At the WC level, TiZrSiN (R3m) shows a volume per atom of 14 A^3/atom.
At the DFT (PBEsol) level, lanthanum yttrium oxide (P3m1) (+1.5% strain along the [0001] axis, no transverse cell relaxation) shows a nearest-neighbor distance averaged over all atoms of 2.314 Å, a shortest La–neighbor distance in the first coordination shell of 2.332 Å and a distance from La to its farthest first-shell neighbor of 2.596 Å.